* a-InGaZnO (In:Ga:Zn = 1:4:1), O atom (neighbours Ga at 1.78 Å (which has 3 O), Ga at 1.88 Å (5 O), Zn at 1.93 Å (5 O); 2.77 Å from the defect) at an O vacancy holding one H (charge -1; as H on metal; the missing O was bonded to 3 Ga; nearest metals Ga at 1.6 Å, Ga at 1.7 Å, Ga at 2.1 Å, Ga at 3.4 Å and Ga at 3.5 Å): LAK on r2SCAN geometries (remark: such values missed their lab check; a learned potential made the glass; metals trap two of the electrons, and in HSE06 such forms are almost never as stable as charge +1) quadrupole coupling C_Q of ¹⁷O 4.42 MHz, field-gradient asymmetry η 0.70
* O3/Ge(111):H, with each top-layer Ge bonded to a single H, coverage 0.80 per nm², reacted: split into O (on Ge) and O2 (on Ge), 1 O-O bond opened: ωB97M-V//r2SCAN+rVV10 (remark: not checked against measurements; other products may be lower) reactive adsorption energy from the gas (negative if exothermic) -5.07 eV
* amorphous In-Ga-Zn oxide (In:Ga:Zn = 1:1:4), Zn atom (neighbours O at 1.91, 1.93 and 2.00 Å; H at 1.75 Å; nearest metal Zn at 2.82 Å; 1.75 Å from the defect) at an O vacancy holding one H (charge -1; as H on metal; the missing O was bonded to 1 In and 3 Zn; nearest metals Zn at 1.7 Å, Zn at 1.9 Å, Zn at 2.0 Å, In at 2.4 Å and Zn at 3.6 Å): DFT (r2SCAN) (remark: not checked against measurements; a learned potential made the glass; it may ionize in a larger cell; metals trap two of the electrons, and in HSE06 such forms are almost never as stable as charge +1; includes a lasting rearrangement of the glass; without the cell's charged background, about 0.2 eV higher per unit of positive charge; with the core hole its sign may differ) initial-state Zn 1s binding-energy shift (relative to its element's mean in the defect-free film) 0.56 eV, initial-state Zn 1s binding-energy shift (relative to the same atom without the defect) 0.92 eV
* interstitial H in amorphous In-Si-O with an In/Si atomic ratio of 5/1, averaged over 3 sites surrounded by 1 In: hybrid DFT (HSE06) (remark: a learned potential made the glass; not checked against measurements; in r2SCAN it would probably ionise first at some sites; a larger cell would probably lower r2SCAN's barrier at some sites) lowest single-hop barrier (charge -1, from H on metal to a hydroxyl) 0.71 eV
* amorphous GeSe, reaction Ge-Se + HF → Ge-F + H-Se of one molecule with one Ge-Se bond, at one 2.55 Å bond picked for a low transition state, with the attacked Ge bonded to 2 Se, and the leaving Se to 2 Ge at an angle of 107° to the bond: r2SCAN+rVV10 (remark: this method missed its lab check on reaction energies; a learned potential made the glass; the attacked bond doesn't fully break) free energy of reaction (each gas at 1 bar, 25 °C) 0.19 eV, free energy of reaction (each gas at 1 bar, 400 °C) 0.72 eV, free energy of reaction (each gas at 1 bar, 900 °C) 1.38 eV
* Ni2Al3 (P-3m1), niobium diffusion via vacancies, replacing nickel, with a nickel-site vacancy as its partner: RPBE on r2SCAN geometries (remark: not checked against measurements; an upper bound; activation energies built on it missed their lab check) migration barrier (within the (001) plane) 2.11 eV, upper bound on the migration barrier (in all three dimensions) 2.55 eV, top of the highest hop in which the guest moves (above the lowest guest-vacancy pair) 1.95 eV
* Nb4N3 (I4/mmm), fluorine hopping between interstitial positions, F on the N site with that N atom displaced, slowest direction (nearly isotropic): PBEsol + harmonic transition-state theory on rescaled r2SCAN geometries and vibrations (remark: not checked against measurements; the lowest interstitial has a host atom off its site, which may take a high barrier to reach; most of the impurity would be trapped at vacancies, so a measured diffusivity would be lower) log10 of the diffusivity in m²/s (100 °C) -50.7, log10 of the diffusivity in m²/s (400 °C) -31.3, log10 of the diffusivity in m²/s (800 °C) -22.2, activation energy of diffusion (Arrhenius slope at 400 °C) 3.24 eV, log10 of the diffusion prefactor D0 in m²/s (400 °C) -7.0
* outward O diffusion at Ru(10-11), oxygen at 1.5 atoms/nm², resurfacing from the most favorable site at most 2.15 Å deep to the most favorable surface site: rev-vdW-DF2 + harmonic transition-state theory (remark: this method missed its lab check) log10 of the rate constant in s⁻¹ (200 °C) 12.7, log10 of the rate constant in s⁻¹ (300 °C) 12.8, log10 of the rate constant in s⁻¹ (400 °C) 12.9
* Mg,W-codoped polar orthorhombic ZrO2 (Pca2₁) with 6.25% Mg and 6.25% W on the cation sites, unstressed, one Zr28Mg2W2O64 SQS, +P to −P along the lowest unconstrained path located, 32 f.u. switched: HSE06 on r2SCAN+rVV10 geometries calculated band gap (at the transition state) 4.42 eV
* amorphous In-Ga-O with In:Ga = 1:5, O atom (bonded to 3 Ga; 3.56 Å from the defect) at interstitial H (charge +1; as a hydroxyl; nearest metals Ga at 2.3 Å, Ga at 2.5 Å, Ga at 2.6 Å, Ga at 3.0 Å and Ga at 3.2 Å): LAK on r2SCAN geometries (remark: such values missed their lab check; a learned potential made the glass) quadrupole coupling C_Q of ¹⁷O 5.26 MHz
* entrance-channel complex of the gas-phase abstraction Sc(N(CH3)2)3 + NH2 ⟶ Sc(CH3NCH2)(N(CH3)2)2 + NH3, spin multiplicity 2: ωB97M-V//ωB97X-D3(BJ) (remark: not checked against measurements) enthalpy at 298 K relative to the separated reactants -181.3 kJ/mol
* Si at the Σ13 (431)[-111] symmetric tilt grain boundary in fcc Cu, substituting for Cu, 1.02 solute atoms per nm²: PBEsol + Landauer transport (remark: the same calculation in r2SCAN missed its lab check on pure metals' clean boundaries; may not be converged) specific resistance added to the clean boundary's 0.027 fΩ m², specific resistance 0.168 fΩ m², mean electron reflection probability 16.3 %, Landauer conductance per area 0.9689 ×10¹⁵ S/m²
* HCOOH(ads) → CHOH(ads) + O(ads) on acetylacetonate-covered Ir(211) (1.6 ligands/nm²), 1.82 nm² cell, acac: acetylacetonate: harmonic transition-state theory on r2SCAN+rVV10//rev-vdW-DF2 (remark: the same calculation in rev-vdW-DF2 missed its lab check on clean surfaces' barriers; the layer has a lower arrangement that the search missed; counts from the reactant's rearranged layer; the top may be too high, as its layer is in a higher form than the reactant's; the search may have missed a lower arrangement of the layer) log10 of the backward rate constant in s⁻¹ (300 °C, per site at unit coverages) -1.0
* diffusion of the Ir vacancy along the coincidence interface of IrAl(110) with O-terminated α-quartz SiO2(0001), matched at 10:6 surface cells, rotated by 0°, SiO2 strained by 1.4% and -0.6%: DFT-PBEsol (remark: the same calculation in r2SCAN missed its lab check; an idealized interface) migration barrier (along [001]) 3.42 eV, migration barrier (along [1-10]) 2.76 eV, migration barrier in the easiest direction minus the bulk's -1.81 eV, migration barrier in the easiest direction minus the bulk's, plus the segregation energy -1.99 eV
* 5-atom niobium cluster supported on bare β-Mo2N(001), lowest-energy structure found, unreacted with the surface: RPBE (remark: the same calculation in r2SCAN+rVV10 missed its lab check; rests on an intact structure that is metastable against reacting with the surface) energy to split into adsorbed clusters of 3 and 2 atoms 1.87 eV
* InAl7N8 (Cm), manganese at an interstitial site, atomically ordered alloy: r2SCAN with HSE06 band edges (remark: a lower state may be missing; an unsure finite-size correction) zero phonon line (electron capture at charge +3) 3.84 eV, relaxation energy (electron capture at charge +3) 0.90 eV, mean phonon energy (electron capture at charge +3) 70 meV, lower bound on the Huang Rhys factor (electron capture at charge +3) 12.8, classical barrier to nonradiative capture (electron capture at charge +3) 2.42 eV, emission width at 300 K (electron capture at charge +3) 0.63 eV
* β-Si3N4(0001) with 6.0 NH2 and 6.0 NH per nm², etch step (*N)2(*NH)Si(OCH3) + HF(g) → (*N)2SiF(OCH3)···*NH2 (HF adding across the Si-N back bond (to *NH)), 1.50 nm² cell: HSE06-D3(BJ)//r2SCAN+rVV10 with a CCSD(T) cluster correction (remark: not checked against measurements) adsorption energy before reaction (negative if bound) -0.76 eV
* clean Rh(111), band of the C-C stretch of CH bonded to two C and Rh (mixed with the bend of CH bonded to two C and Rh; the higher in wavenumber of 2 such; 2 modes per cell) at the reacting site before the step C5H5* + H* → CpH (earlier: CpH dissociates at a bond to H), computational cell 1.0 nm² in area: DFT-PBEsol mean length of the stretching bonds 1.462 Å
* chlorinated monoclinic HfO2(-111), with 2.3 terminal Cl and 6.9 bridging Cl per nm², recoil ejection of O from the surface, kick along the outward normal to the O atom, which has 3 O-Hf bonds to the surface and lies 2.20 Å below the highest atom, 1.31 nm² cell at 0 K: r2SCAN molecular dynamics (remark: not checked against measurements; it passes close to another atom; from the kinematics of one elastic head-on hit from behind, so not a sputtering threshold) minimum He ion energy to give the threshold recoil 17.0 eV, minimum Ne ion energy to give the threshold recoil 11.0 eV, minimum Ar ion energy to give the threshold recoil 13.3 eV, minimum Kr ion energy to give the threshold recoil 20.2 eV, minimum Xe ion energy to give the threshold recoil 28.1 eV, minimum electron energy to give the threshold recoil 74.1 keV
* β-Ga2O3 (010) surface without adsorbates, surface O atom (bonded to Ga, and to Mo of the adsorbate; 0.2 Å above the adsorbate-free surface's top heavy atom) beside intact adsorbed MoO2Cl2, adsorbed at an areal density of 0.73/nm²: PBEsol ΔSCF on r2SCAN+rVV10 geometries (remark: its lab check passed, but had no case like this; the surface is metastable, as it has a lower form; at best metastable, as a reacted form is lower) core-level O 1s binding energy (from the vacuum level of the adsorbate-free surface, calibrated to one measured line) 537.22 eV, core-level O 1s binding-energy shift (relative to the substrate's own line) 0.80 eV
* gas-phase reaction Ir(Me-amd)3 → Ir(Me-amd)2 + Me-amd, Me-amd: N,N'-dimethylacetamidinato: a collision-limit estimate on ωB97M-V//PBE0-D3(BJ) (remark: not checked against measurements) log10 of an upper bound on the high-pressure rate constant in s⁻¹ (400 °C) -0.5
* the reaction WO2Cl2* + Si* → WO2Cl* + SiCl* on Si-terminated tetragonal WSi2(112) precovered with 14.5 Si per nm², 1.24 nm² cell: optB88-vdW//rev-vdW-DF2 (remark: the same calculation in rev-vdW-DF2 missed its lab check on clean surfaces' barriers; the surface itself rearranges; the search may have missed a lower arrangement of the layer; only an estimate, as no saddle converged) activation barrier from the separately adsorbed reactants 1.08 eV, energy of the transition state less that on the clean surface, both relative to the gas 0.61 eV
* Ti5Si3 (P63/mcm), dissolved In, rich limits set by the pure elements or spontaneous vacancies, ignoring other compounds: PBEsol on r2SCAN geometries (remark: the same calculation in r2SCAN missed its lab check; this route is in doubt) equilibrium activation energy of diffusion by Ti vacancies, from its most stable site (Ti-rich) 7.08 eV, equilibrium activation energy of diffusion by Ti vacancies, from its most stable site (Si-rich) 4.07 eV
* (O2)_i in a-GaZnO (Ga:Zn = 5:1), averaged over sites bordering voids: HSE06 (relaxed in HSE06) (remark: a learned potential made the glass; not checked against measurements; it may sooner change its charge at most sites; a lower hop is often missed; one hop doesn't show how mobile it is) lowest single-hop barrier (charge 0, O2 moves to another place) 1.83 eV
* cubic Y2O3, pair made of a zirconium-on-yttrium substitution and a silicon-on-yttrium substitution, charge 0, C1 symmetry, local vibrational mode: the 2nd highest of 3, mainly a stretch of O-Si: PBEsol at r2SCAN's lattice (remark: its lab check passed, but had no case like this) harmonic wavenumber 720 cm-1
* bare Ni(111), ordered monolayer of the phosphonic acid C6H7O3P (R-PO(OH)2 → RPO3H* + ½ H2, R = phenyl), 3.85 molecules per nm², 2 per cell: optB88-vdW on rev-vdW-DF2 geometries (remark: not checked against measurements; uncertain by about 0.2 μB) change in the ferromagnetic slab's spin moment on coating 0.2 μB per molecule
* the aqueous cleavage of the Si-H bond of SiH2(GeH3)-H (a cluster model of SiGe) by F⁻ with NH4⁺, 3 further explicit waters, etchant at 1 mol/L, its parts already together, associative path: ωB97M-V/SMD//B3LYP-D4 (remark: this method missed its lab check; the change with temperature is unreliable) Gibbs energy barrier at 80 °C (largest rise from the reactants or any minimum reached first) 103.8 kJ/mol, log10 of the Eyring rate per bond in s⁻¹ (80 °C, 1 mol/L of preassociated etchant) -2.5
* otherwise H-covered Si(001)-2×1, band of the antisymmetric Ge-H stretch of GeH3 bonded to Ge (2 modes per cell) at the reacting site after the step Ge2H6(g) → Ge2H5* + H* (at the two atoms of one dimer (bare Si and bare Si)), 2.4 nm² cell: rev-vdW-DF2 (remark: the product may have lower forms) harmonic wavenumber (intensity-weighted mean) 2073 cm-1
* C (Fd-3m), N on C's site next to S on C's site, in its lowest form at each charge: DFT (r2SCAN) lowest principal value of the elastic dipole (positive if it expands the crystal) (charge +2, Fermi level at the valence band top) 19.5 eV, middle principal value of the elastic dipole (positive if it expands the crystal) (charge +2, Fermi level at the valence band top) 19.5 eV, highest principal value of the elastic dipole (positive if it expands the crystal) (charge +2, Fermi level at the valence band top) 37.5 eV
* a-SiO2 (4.1 F/nm²), etch step (*O)SiF3 + HF(g) + NH3(g) → *OH + NH3(g) + SiF4(g) (HF breaking the last Si-O back bond, with NH3 as the proton's relay; once the site has reacted with 2 HF), Si center with bond distances of 1.56, 1.57 and 1.57 Å to F and 1.60 Å to O before reaction, 1.60 Å bond cleaved, 1.45 nm² simulation cell: r2SCAN+rVV10 (remark: this method missed its lab check on barriers; a barrierless path may exist; a higher saddle may lie on the way; a proton is already shared or passed in the adsorbed state; one patch of a glass that a learned potential made; one site of one small amorphous model; the saddle covers only a later part of the step; the surface is metastable, as it has a lower form) activation barrier (from the adsorbed state) 0.60 eV, overall barrier (largest rise from any state to a later one, desorption included) 1.47 eV
* gas-phase protolysis Sc(Me-amd)Cp2 + CH3OH → Sc(Me-amd)(CH3O)Cp + CpH, Me-amd: N,N'-dimethylacetamidinate: PW6B95-D3(BJ)//ωB97X-D3(BJ) (remark: the same calculation in ωB97M-V missed its lab check on activation energies) activation enthalpy at 298 K (from separated reactants, singlet path) 50.0 kJ/mol
* CH3CH2I on Mo(110) in the presence of preadsorbed acac (2.3 ligands/nm²), 1.75 nm² cell, acac: acetylacetonate: RPBE//rev-vdW-DF2 (remark: the same calculation in rev-vdW-DF2 missed its lab check on clean surfaces; the layer has a lower arrangement that the search missed) adsorption energy (negative if bound) 0.35 eV